Computed values

| crystal | symmetry | case | method | remark | result |
|---|---|---|---|---|---|
| orthorhombic Ta2O5 | Pmmn | +1% uniaxial strain along [001] | PET-MAD-S 1.6 (machine-learned potential) | - | strain energy 1.421 meV atom⁻¹; σ (uniaxial, tension positive) 3.144 GPa |
| half-Heusler SnRhTa | - | +3% biaxial strain in the (001) plane | N12 | - | strain energy 27.15 meV atom⁻¹; average in-plane stress (σ_xx + σ_yy)/2 (tensile > 0) 7.562 GPa |
| low-pressure Mg3BN3 | - | +0.5% biaxial strain in the (11-20) plane | vdW-DF2 | - | strain energy 0.344 meV atom⁻¹; average in-plane stress (σ_xx + σ_yy)/2 (tensile > 0) 0.949 GPa |
| monoclinic ordered InSe0.5S0.5 | Cm | +2% uniaxial strain along [010], other dimensions held | rev-vdW-DF2 | - | strain energy 2.247 meV atom⁻¹; σ (uniaxial, tension positive) 1.411 GPa |
| rhombohedral ZnCd5SSe5 | R3 | +1% biaxial strain in the (0001) plane, other dimensions held | PET-OMAD-S (machine-learned potential) | - | strain energy 1.959 meV atom⁻¹; average in-plane stress (σ_xx + σ_yy)/2 (tensile > 0) 1.167 GPa |
| NaRb2TlF6 | R-3 | -0.75% biaxial strain in the (0001) plane | DFT (LDA) | - | strain energy 0.381 meV atom⁻¹; average in-plane stress (σ_xx + σ_yy)/2 (tensile > 0) -0.512 GPa |
| orthorhombic AgCNS | - | -3% biaxial strain in the (001) plane, other dimensions held | TM | doubtful: it relaxed to a cell whose proportions differ from the given one's by over 8% | strain energy 10.26 meV atom⁻¹; average in-plane stress (σ_xx + σ_yy)/2 (tensile > 0) -3.145 GPa |
| Zn3HgW2O8 | P1 | +1.2% uniaxial strain along [001] | PET-MAD-S 1.6 (machine-learned potential) | - | strain energy 0.298 meV atom⁻¹; σ (uniaxial, tension positive) 0.571 GPa |
| trigonal Sr2TeI2 | P-3m1 | +2% biaxial strain in the (0001) plane | r2SCAN+rVV10 | - | strain energy 3.596 meV atom⁻¹; average in-plane stress (σ_xx + σ_yy)/2 (tensile > 0) 0.691 GPa |
| In3GaAl2N6 | P3m1 | +1.2% biaxial strain in the (0001) plane | DFT (r2SCAN) | - | strain energy 3.705 meV atom⁻¹; average in-plane stress (σ_xx + σ_yy)/2 (tensile > 0) 3.706 GPa |
| trigonal SnPb2STe2 | P3m1 | +1.6% biaxial strain in the (0001) plane | DFT (LDA) | - | strain energy 3.190 meV atom⁻¹; average in-plane stress (σ_xx + σ_yy)/2 (tensile > 0) 1.123 GPa |
| trigonal ordered CaAuAs0.5P0.5 | P3m1 | +3.6% shear strain between [0001] and [11-20] | DFT (PBEsol) | - | strain energy 2.389 meV atom⁻¹; shear component of the stress tensor 1.012 GPa |
| monoclinic BiIn2SbS2 | Cm | -3% uniaxial strain along [010] | vdW-DF3-opt1 | - | strain energy 4.149 meV atom⁻¹; σ (uniaxial, tension positive) -1.581 GPa |
| orthorhombic FeSeS | Pmn2_1 | +2.25% shear strain between [010] and [001] | vdW-DF-C09 | - | strain energy 3.275 meV atom⁻¹; shear component of the stress tensor 3.130 GPa |
| rhombohedral Al2NP | R3m | -1.5% biaxial strain in the (0001) plane | DFT (r2SCAN) | - | strain energy 5.804 meV atom⁻¹; average in-plane stress (σ_xx + σ_yy)/2 (tensile > 0) -4.141 GPa |
| rhombohedral MnCaF6 | R-3 | +0.5% biaxial strain in the (0001) plane | SevenNet-l3i5 (machine-learned potential) | - | strain energy -0.001 meV atom⁻¹; average in-plane stress (σ_xx + σ_yy)/2 (tensile > 0) 0.004 GPa |